Calculated properties

Within r2SCAN meta-GGA, a neutral Kr interstitial (Kr_i) in Hf6NS (P-31c) (32-atom cell) is found to have a largest host-atom relaxation distance of 0.290 Å.

A neutral Si vacancy (V_Si) (site 7 of 9) in ordered Sn0.375Ge0.0625Si0.5625 (Cm) (48-atom cell) was studied in DFT (PBEsol), where its largest host-atom relaxation distance equals 2.181 Å.

A neutral Cu interstitial (Cu_i) in BiIn2SbTe6 (Cm) (30-atom cell) was studied in r2SCAN+D3(BJ), where its largest host-atom relaxation distance equals 0.310 Å.

A neutral Ir vacancy (V_Ir) (next to 8 Al, 2 Co and 4 Ir) in IrRhCoAl3 (Pmm2) (48-atom cell) was studied in DFT (PBEsol), where its largest host-atom relaxation distance equals 0.150 Å.

Within r2SCAN meta-GGA, a neutral Zr vacancy (V_Zr) (16-fold site) in Zr4ZnO2 (P21/m) (28-atom cell) is found to have a largest host-atom relaxation distance of 0.406 Å.

A neutral Ar interstitial (Ar_i) in La3Te4 (I-43d) (28-atom cell) was studied in r2SCAN meta-GGA, where its largest host-atom relaxation distance equals 0.343 Å.

A neutral Sb interstitial (Sb_i) in Gd5Sb3 (P63/mcm) (32-atom cell) was studied in DFT (PBEsol), where its largest host-atom relaxation distance equals 0.177 Å.

A neutral O interstitial (O_i) in Rb4IrO4 (I4/m) (36-atom cell) was studied in r2SCAN meta-GGA (remark: not the ground state), where its largest host-atom relaxation distance equals 0.186 Å.